First-principles data

tetragonal ordered FeGe0.5Si0.5(001) surface (No. 123), spin-unpolarized by r²SCAN+rVV10 → work function 4.60 eV